First-principles data

1. Ba2Ni5Ge4 (No. 12), (0 0 1) surface plane, treated as non-magnetic: r2SCAN work function φ 2.03 eV
2. ordered In0.5Al0.5N (No. 33): r2SCAN calculated E_gap 2.04 eV; vs observed: In0.5Al0.5N (alloy, wurtzite, P63mc): optical gap 2.56 eV (film, sputtered on sapphire, degenerate n-type 10^20-10^21 cm-3, Burstein-Moss shifted)
3. 2H-molybdenum(IV) sulfide: HSE06 calculated E_gap 1.47 eV
4. rock-salt SnTe (Fm-3m): r2SCAN+rVV10 modulus of rigidity (G) 31.8 GPa, Young's modulus (Y) 78 GPa; vs observed: shear modulus 19.7 GPa (ultrasonic pulse echo), Young's modulus 51.2 GPa (ultrasonic pulse echo)
5. thortveitite-type Sc2Ge2O7 (C2/m): a fit to the RPA's screening (on r2SCAN's bands) screening wavenumber 1.41 Å⁻¹
6. Cr2Th3N6 (No. 139), double counting: following, bands: pbesol, kelvin: 600: PBEsol+DMFT at 600 K, paramagnetic PM-state E_gap (DMFT) 0.0 eV, max. long-lived local moment m_z (DMFT, PM phase) 1.88 Bohr magnetons, largest equal-time local moment along one axis in DMFT 2.498 Bohr magnetons
7. Ru5ZnSi4 (R-3m), (11-20) surface: r2SCAN specific surface energy 2.01 J m⁻²
8. AgInI4 (I-4): QSGW with the vertex QP energy gap at the vertex-corrected QSGW level 3.71 eV, minimum vertical gap E_g,dir at the vertex-corrected QSGW level 3.71 eV